Calculated properties

At the evGW@r²SCAN level, CsK<sub>2</sub>BiF<sub>6</sub> (#146) shows a calculated minimum direct band gap of 8.773 eV. At the PBEsol+D3(BJ) level, BaSrTeBr<sub>2</sub> (#10) shows a formation energy from the elements of -2.14 eV per atom. According to rev-vdW-DF2, Y<sub>2</sub>B (#166) has a calculated E<sub>g</sub> of 0.00 eV. According to DFT-PBEsol, ordered Cs<sub>1.5</sub>Rb<sub>0.5</sub>Te (#115) ((001) biaxial strain, ε = +1.5%) has a calculated minimum direct band gap of 1.850 eV. At the PET-OMat-S (machine-learned potential) level, CaIrSn3 (I4mm) shows a C<sub>11</sub> of 85.96 GPa, a C<sub>12</sub> of 51.68 GPa, a C<sub>13</sub> of 60.11 GPa, a C<sub>33</sub> of 91.51 GPa and a C<sub>44</sub> of -0.99 GPa. At the MS-PBEl level, NbIrCo (#194) (+3.6% [11-20] uniaxial strain) shows an average volume per atom of 13.9 Å³/atom. At the DFT (LDA) level, SICl (#1) shows a calculated E<sub>g</sub> of 0.78 eV. According to DFT-HSE06, MgAg<sub>2</sub>SnTe<sub>4</sub> (#82) (uniaxial ε_[100] = +2.4%, ε<sub>⊥</sub> = 0) (remark: without LO-TO splitting) has a highest-frequency Γ mode without LO–TO splitting of 238 cm⁻¹.